DFT results

r2SCAN meta-GGA gives Ca2Au3Ga (space group Fmmm) a ⟨V_Bader⟩(Ca) of 13.6 Å³, a ⟨V_Bader⟩(Au) of 28.6 Å³ and a ⟨V_Bader⟩(Ga) of 19.7 Å³.